DFT results

[DFT-r2SCAN] CdPt3O7 (space group R-3), (0001) surface: VBM depth below vacuum = 6.50 eV
[r2SCAN+rVV10] (001) HfSe₃ surface (space group P2₁/m): VBM depth below vacuum = 5.58 eV
[DFT-r2SCAN] Li2GaAlSi2 (space group P-4m2), (112) surface: VBM depth below vacuum = 3.77 eV
[DFT-r2SCAN] BiScO4 (space group Cmmm), (100) surface: VBM depth below vacuum = 7.78 eV
[r2SCAN+rVV10] (211) O₈TiZr₃ surface (space group P2₁/c): VBM depth below vacuum = 6.93 eV
[DFT-r2SCAN] (210) GeMg₄P₄ surface (space group P4̄3m): VBM depth below vacuum = 4.86 eV
[DFT-r2SCAN] CaTiNiPtBi2 (space group I212121), (001) surface, no spin: VBM depth below vacuum = 3.99 eV
[DFT-r2SCAN] (101̄4) Ba₆Hf₅O₁₈Pt surface (space group R3̄m): VBM depth below vacuum = 3.70 eV
[DFT-r2SCAN] CaLaNb2O3N3 (space group Pm), (010) surface: VBM depth below vacuum = 3.98 eV
[r2SCAN+rVV10] PTI (C₂HN₃) (space group P6₃/mcm), (0001) surface plane: VBM depth below vacuum = 6.39 eV
[r2SCAN+rVV10] (110) O₆P₂SZr surface (space group I4̄2d): VBM depth below vacuum = 7.95 eV
[DFT-r2SCAN] Be2NiO3 (space group P-4m2), (116) surface, no spin: VBM depth below vacuum = 4.68 eV